GaAs, Zr(Ga), charge 0, spin 1/2, about D2 symmetry, nucleus: As with 4 Ga at 2.44 to 2.45 Å, 6.22 Å from the atom with the most spin, mean of 4 alike by DD-PBE0 on HSE06 geometries (remark: the isotropic part lacks core polarization) → ⁷⁵As isotropic hyperfine coupling constant a_iso 10.6 MHz, ⁷⁵As anisotropic HFCC (A∥ − A_iso)/2 1.01 MHz